## Ba₂SrCl₆ in Immm, No. 71
optB86b-vdW results
calculated electronic band gap: 5.27 eV

## CaNiCuSi₂ in I-4m2, No. 119, neutral V_Ca defect, relative to the pure elements, supercell of 25 atoms
LDA results
remark: doubtful: it includes the strain energy of another functional's geometry
E_f: 4.05 eV

## Mg₆Ga₅N in R-3c, No. 167
PET-OMat-S (machine-learned potential) results
C44: 25.14 GPa
VRH Poisson's ratio: 0.351

## HfNi₆Ge₆ in P6/mmm, No. 191, (10-11) surface, film thickness 3.8 Å
HSE06 results
calculated electronic band gap: 0.00 eV

## ZrAu₂ in I4/mmm, No. 139
HSE06 results
calculated electronic band gap: 0.00 eV

## TiMnFeAl in F-43m
LDA results
DOS near E_F (about ±0.2 eV): 0.954 states/eV per atom
mean carrier speed at the Fermi energy: 1.713 10⁵ m/s
degree of spin polarisation around E_F: -92.77 %
maximum spin magnetic moment on a single atom: 1.736 Bohr magnetons

## PdGa3Sn in P21/m
LDA results
remark: doubtful: it includes the strain energy of another functional's geometry
formation energy per atom: -0.27 eV/atom

## Ba₂SrFe₃O₉ in P-3m1, No. 164
r2SCAN results
DOS near E_F (about ±0.4 eV): 0.158 states/eV per atom
degree of spin polarisation around E_F: 31.41 %
maximum spin magnetic moment on a single atom: 3.406 Bohr magnetons
mixing energy relative to BaFeO₃ and SrFeO₃ in the Pm-3m structure: 6.124 meV/atom

## ordered Mg₀.₄Zn₀.₆S₀.₂Se₀.₈ in Cm, No. 8, (0 1 0) surface, film thickness 8.1 Å
r2SCAN+SOC results
remark: doubtful: it includes the strain energy of another functional's geometry
E_surf: 0.48 J/m^2

## PtAu in Cmmm, No. 65, (1 0 0) surface, film thickness 9.7 Å
r2SCAN+SOC results
remark: doubtful
DOS near E_F (about ±0.2 eV): 0.746 states/eV per atom

## NiCu in I4₁/amd, No. 141, (0 0 1) surface, film thickness 8.7 Å
r2SCAN results
net magnetic moment μ: 0.31 μ_B/atom

## CdHgSSe in Cm, neutral Se vacancy (next to 3 Cd and 1 Hg), 32-atom cell, from the pure elements
r2SCAN results
E_f: 2.10 eV

## L12 TiCo₃, Ge_Co defect, sublattice concentration 1/24
PBEsol+DMFT results
max. long-lived d moment (PM state): 0.380 Bohr magnetons
maximum equal-time d-shell moment: 1.615 Bohr magnetons

## ordered Mg₃Si₀.₅Ge₁.₅ in Amm2, No. 38
r2SCAN results
⟨d_NN⟩ for Ge: 2.454 angstrom

## Sr₂NiH₅ in I4mm, No. 107, (1 0 0) surface, film thickness 7.8 Å
r2SCAN+rVV10 results
DOS near E_F (about ±0.2 eV): 0.308 states/eV per atom

## Fr2KAlCl6 in Fm-3m, (110) surface, 15.0 Å film
GAM results
remark: doubtful: it includes the strain energy of another functional's geometry
E_surf: 0.23 J/m^2